First-principles data

PBE0-D3(BJ) on r2SCAN+rVV10 geometries gives the reaction Si-H + HCl → Si-Cl + H2 of one molecule with one Si-H bond in a-Si:H with C_H = 10 at.% (simulation cell: H<sub>12</sub>Si<sub>108</sub>) (Si–H bond of 1.5 Å selected to give a low product energy, with 1 H and 3 Si around the attacked Si and 1 Si on the leaving H) (remark: a learned potential made the glass) a calculated supercell bandgap at the Γ point prior to insertion of the molecule of 2.23 eV, a calculated supercell band gap at Γ with the unreacted molecule nearby of 2.23 eV, a calculated HOMO–LUMO gap of the transition-state cell at Γ of 2.15 eV and a calculated supercell band gap at Γ in the product state of 2.22 eV. HSE06 ΔSCF on r2SCAN geometries predicts that a Zn atom (neighbours O at 1.97, 2.03 and 2.05 Å; H at 1.62 Å; nearest metal Zn at 2.77 Å; 1.62 Å from the defect) at an O vacancy with one H 2.2 Å away (charge -1; as H on metal; the missing O was bonded to 2 Ga and 1 Zn; the metals nearest to the vacant site are Ga at 1.6 Å, Ga at 1.6 Å, Zn at 2.1 Å, Ga at 3.2 Å and Zn at 3.4 Å) in amorphous InGaZnO4 (cooled at 3 K/ps) (remark: not checked against measurements; a learned potential made the glass; metals trap two of the electrons, and in HSE06 such forms are almost never as stable as charge +1; without the cell's charged background, about 0.2 eV higher per unit of positive charge) has an E<sub>B</sub>(Zn 2p) − ⟨E<sub>B</sub>(Zn 2p, defect-free film)⟩ of 0.14 eV. rev-vdW-DF2 predicts that Ni(CH2CHCH2)Cp adsorbed on Al/Ni-terminated NiAl(110) precovered with 12.8 Al per nm² (supercell area of 0.94 nm²) (remark: this method missed its lab check on clean surfaces) has a formation energy against Ni(CH2CHCH2)Cp(g) of -1.95 eV. r2SCAN with semicore states predicts that a Zn atom (bonded to 4 O at 1.94 to 1.98 Å) in non-crystalline In-Zn oxide of metal composition In:Zn = 1:5 (defect-free, melt-quenched sample 6) (remark: such values missed their lab check; a learned potential made the glass) has a zinc-67 quadrupolar coupling C_Q of 9.5 MHz.